When a Ga atom (bonded to 5 O; 3.15 Å from the defect) at interstitial H (charge -1; as a hydroxyl; nearest metals Zn at 2.7 Å, Ga at 2.7 Å, Ga at 2.9 Å, In at 2.9 Å and Ga at 3.2 Å) in a-In–Ga–Zn–O with cation ratio In:Ga:Zn = 1:3:2 is calculated with r2SCAN meta-GGA (remark: not checked against measurements; a learned potential made the glass; metals trap two of the electrons, and in HSE06 such forms are almost never as stable as charge +1; without the cell's charged background, about 0.2 eV higher per unit of positive charge; with the core hole its sign may differ), the initial-state Ga 1s binding-energy shift (relative to its element's mean in the defect-free film) is 0.21 eV and the initial-state Ga 1s binding-energy shift (relative to the same atom without the defect) is 0.04 eV.